According to r²SCAN, MgNi₄Sb₂ (magnesium nickel antimonide) (space group I4/mcm, no. 140) has a ΔH_f of -0.2 eV/atom. According to r²SCAN, Fe₇AlB₆ (iron aluminum boride) (space group Pmma, no. 51) has a ΔH_f of -0.3 eV/atom. According to r2SCAN+rVV10, Rb₂HgBe₁₅NiHf₁₆Te₁₆ (space group P1, no. 1) has a ΔH_f of -0.7 eV/atom. According to r²SCAN, CsSc₄FeOsTe₂ (space group P4/mmm, no. 123) has a ΔH_f of -0.8 eV/atom. At the r2SCAN+rVV10 level, ordered LiIn₀.₅Al₀.₅Te₀.₅Se₁.₅ (space group Pc, no. 7) shows a ΔH_f of -1.0 eV/atom. At the HSE06 level, Zn3Ga4Ge3N10 (space group P21) shows a ΔH_f of -0.4 eV/atom. According to r²SCAN, Cu₂O₃ (copper oxide) (space group Fdd2, no. 43) has a ΔH_f of -0.6 eV/atom. According to r²SCAN, Hf(CN2)2 (space group P42/mnm) has a ΔH_f of -0.6 eV/atom. At the r²SCAN level, NbMoNi₃Si (niobium molybdenum nickel silicide) (space group P6₃mc, no. 186) shows a ΔH_f of -0.4 eV/atom. According to r²SCAN, Y₁₇Zr₂N₂₁ (yttrium zirconium nitride) (space group P4/mmm, no. 123) has a ΔH_f of -1.8 eV/atom. According to r²SCAN, TaNb2O6 (space group P21/c) has a ΔH_f of -2.8 eV/atom. At the r²SCAN level, FeB₃ (iron boride) (space group C2/m, no. 12) shows a ΔH_f of -0.1 eV/atom. At the r²SCAN level, RhAuZn (space group Pmma) shows a ΔH_f of -0.2 eV/atom. At the HSE06 level, Ca2MnO4 (space group Pbam) shows a ΔH_f of -2.5 eV/atom. According to r²SCAN, Nb₃Ni₁₁TlSb₂ (niobium nickel thallium antimonide) (space group P4/mmm, no. 123) has a ΔH_f of -0.2 eV/atom. At the r²SCAN level, Nb₁₅WC₁₆ (niobium tungsten carbide) (space group Im-3m, no. 229) shows a ΔH_f of -0.6 eV/atom. At the r²SCAN level, Na₂SrV₄O₁₂ (sodium strontium vanadium oxide) (space group P4/nbm, no. 125) shows a ΔH_f of -2.7 eV/atom. According to r²SCAN, Na₄GaVN₄ (sodium gallium vanadium nitride) (space group C2, no. 5) has a ΔH_f of -0.5 eV/atom. At the r²SCAN level, CoCuGa₂Ge (cobalt copper gallium germanide) (space group P3m1, no. 156) shows a ΔH_f of -0.1 eV/atom. According to r²SCAN, KCuZrTeSe₂ (space group C2/m, no. 12) has a ΔH_f of -1.2 eV/atom. At the r2SCAN+rVV10 level, LiGdHg₇Zn₇Se₈S₈ (space group Cm, no. 8) shows a ΔH_f of -0.7 eV/atom. At the r²SCAN level, Ti₁₂Ta₆Sn₅C₁₂Sb₄ (space group P-62m, no. 189) shows a ΔH_f of -0.7 eV/atom. According to r²SCAN, Zr₅C₂Te₃ (space group P-6m2, no. 187) (spin polarization neglected) has a ΔH_f of -1.0 eV/atom. At the r2SCAN+U level, MnAlTi₅TaO₁₆ (space group Cmm2, no. 35) shows a ΔH_f of -3.1 eV/atom. At the r²SCAN level, YPt8Cu4 (space group I4/mmm) shows a ΔH_f of -0.4 eV/atom. According to r²SCAN, Ac₂O₂(CN₂) (space group Cmce, no. 64) has a ΔH_f of -2.3 eV/atom. At the r2SCAN+rVV10 level, Li₅Ga₂SbSe₈ (space group P-42m, no. 111) shows a ΔH_f of -0.9 eV/atom. According to r2SCAN+rVV10, Ti₂BiO (titanium bismuth oxide) (space group P2₁/m, no. 11) has a ΔH_f of -1.4 eV/atom. At the HSE06 level, Ba₇Hf₆Nb₂O₂₄ (barium hafnium niobium oxide) (space group R-3m, no. 166) shows a ΔH_f of -3.3 eV/atom. According to r²SCAN, NaCuTiO₃ (sodium copper titanium oxide) (space group C2/m, no. 12) has a ΔH_f of -2.2 eV/atom. At the r2SCAN+D4 level, AgPt₄Te₄ (silver platinum telluride) (space group P-3m1, no. 164) shows a ΔH_f of -0.3 eV/atom. According to r2SCAN+rVV10, Na6O2IBr (space group Fm-3m) has a ΔH_f of -1.5 eV/atom.